Calculated properties

Q: What does r2SCAN+SOC give for an Al6PdLa2(10-10) slab (P-3m1) (film thickness 10.5 Å) (remark: doubtful: it includes the strain energy of another functional's geometry)?
A: The E_surf is 0.94 J/m2.

Task: estimate the PBEsol result for a SnNi2Sb(11-20) slab (P-6m2) (film thickness 7.8 Å).
Answer: E_surf 1.38 J/m2

Q: What does r2SCAN give for the (110) surface of LaNiCu2 (P-1) (12.1 Å film)?
A: The average nearest-neighbor distance is 2.506 Å, the slab thickness between the outermost nuclei is 10.25 Å and the shortest interatomic distance is 2.392 Å.

Q: What does PBEsol give for a Co2Cu2In3Sb3(11-20) slab (P3m1) (film thickness 4.1 Å)?
A: The work function φ is 4.30 eV.

Q: What does HSE06 give for a CoIr2Mo(100) slab (I4/mmm) (film thickness 7.6 Å) (remark: doubtful: it includes the strain energy of another functional's geometry)?
A: The E_surf is 3.26 J/m2.

Q: What does PBEsol give for the (010) surface of Ti2Al (Pnma) (9.0 Å film)?
A: The density of states within about 0.2 eV of the Fermi energy is 1.256 states/eV per atom.

Task: estimate the r2SCAN result for Rh2Mg2Sr (I4/mmm).
Answer: unit-cell parameter a 4.346 Å and c 11.11 Å

Q: What does LDA give for ordered Cd0.25Zn0.75S0.5Te0.5 (P3m1) (remark: doubtful: the gap is so narrow that the bands may be inverted)?
A: The me* is 0.07 mₑ.

Task: estimate the PBEsol result for Tl2VCl5F (I4mm).
Answer: largest on-site spin moment 0.958 μ_B

Task: estimate the vdW-DF3-opt2 result for a neutral Cu vacancy in Sc8PdCu2 (C2/m) (33-atom cell, from the pure elements) (remark: doubtful: it includes the strain energy of another functional's geometry).
Answer: ΔEf 1.36 eV

Q: What does r2SCAN+D3(BJ) give for a SnCa3(0001) slab (P63/mmc) (film thickness 11.1 Å)?
A: The work function φ is 3.09 eV.

Task: estimate the r2SCAN+rVV10 result for a Co2CuSrF8(010) slab (Cmmm) (film thickness 7.2 Å).
Answer: E_surf 0.49 J/m2